When Cd on Ga's site next to a vacancy of P in zinc-blende GaP (space group F-43m) (charge +2) is calculated with DFT (r2SCAN), the average net Bader charge of 3 phosphorus atoms at a distance of 3.0 Å from the defect centre is -0.79 e, the average net Bader charge of 3 gallium atoms at a distance of 3.5 Å from the defect centre is 0.73 e, the average net Bader charge of 3 phosphorus atoms at a distance of 4.1 Å from the defect centre is -0.78 e, the average net Bader charge of 3 gallium atoms at a distance of 4.8 Å from the defect centre is 0.80 e and the average net Bader charge of 3 phosphorus atoms at a distance of 5.0 Å from the defect centre is -0.79 e. When P at an interstitial site in titanium(III) nitride (space group Fm$\bar{3}$m) (lowest-energy site, P kicks out N and occupies its site, P coordinated by 6 Ti and 2 N, host N displaced off-lattice) is calculated with DFT (r2SCAN), the Bader charge on P is -1.45 e and the P Bader volume is 16.6 Å^3.